DFT results

Crystal  Space group  Theory  Result
LaCoCuGe2  I-4m2  r2SCAN  site-resolved magnetic moment (Co) 1.66 Bohr magnetons; site-resolved magnetic moment (Cu) 0.06 Bohr magnetons
AgBiP2S6  P-1  r2SCAN+rVV10 shifted to the HSE06 gap  calculated absorption onset relative to the band gap 0.64 eV; direct absorption edge (α = 10 μm⁻¹) 3.13 eV; direct-transition absorption coefficient α(589 nm) 0.00 per μm; theoretical maximum power conversion efficiency of a 0.5 μm thick solar cell from direct absorption 9.3 %
Mn2V3O8  No. 12  r2SCAN+U shifted to the HSE06 gap  static refractive index n(0) 2.33; electronic contribution to the dielectric constant 5.45; refractive index at a wavelength of 589 nm 2.52; Δn (long-wavelength limit) 0.405; double refraction for 589 nm light 0.567; direct absorption edge (α = 1 μm⁻¹) 2.35 eV
C16H28Cl2N4NiO8  P-1  r2SCAN+rVV10 shifted to the HSE06 gap  static refractive index n(0) 1.62; electronic contribution to the dielectric constant 2.62; refractive index at a wavelength of 589 nm 1.63; Δn (long-wavelength limit) 0.147; double refraction for 589 nm light 0.159; Abbe number 52
NbCoSi  No. 129  r2SCAN  worst-axis ρ_0λ 26.4 ×10⁻¹⁶ Ω m²
Nb3Fe8Al  No. 156  r2SCAN  DOS(E_F) 0.76 per eV per atom
Sc6Rh5Ir  No. 65  r2SCAN  calculated bandgap 0.00 eV
Y2Pt4AuGe3  No. 115  r2SCAN  DOS(E_F) 0.56 per eV per atom